Simulation summary

At the HSE06 level, Sr2RuNbO6 [I4/m] (-0.75% biaxial strain in the (001) plane) shows a net magnetization of 0.10 μB per atom.